DFT results

## YAlN2 in P3m1, (11-20) surface, 6.9 Å film
PBEsol results
calculated direct gap E_g,dir: 1.878 eV

## NbSnS4, sheet
PBEsol results
workfunction: 5.65 eV

## KNbO₃ (potassium metaniobate) in Amm2, no. 38, neutral O vacancy (5-fold site), 30-atom host supercell, chemical potentials taken from the elemental phases
SevenNet-l3i5+D3(BJ) (machine-learned potential) results
energy of formation: 5.18 eV

## B₂NAs in P4̄m2, no. 115, neutral As-on-N antisite defect, 32-atom host supercell, chemical potentials taken from the elemental phases
PBE results
energy of formation: 0.22 eV

## (112̄0)-oriented Sn₂Si₃C₂Ge₃ surface in R3m, no. 160, 3.7 Å slab
PBEsol results
workfunction: 4.51 eV

## Al₃PAs₂ in P3m1, no. 156, neutral Al vacancy (next to 4 As), 24-atom host supercell, chemical potentials taken from the elemental phases
MACE-MPA-0+D3(BJ) (machine-learned potential) results
energy of formation: 3.82 eV

## PtNiGe in Pmmn, (100) surface, 4.2 Å film
PBE results
remark: doubtful
electronic density of states near the Fermi level (within about 0.2 eV): 0.638 states/eV per atom

## Ga₄Te₂SeS in P3m1, no. 156, Si incorporated on the Ga sublattice (site 1 of 4), 1/16 substitution
PET-OMAD-S (machine-learned potential) results
remark: doubtful: it includes the strain energy of another functional's geometry
substitution energy: 1.09 eV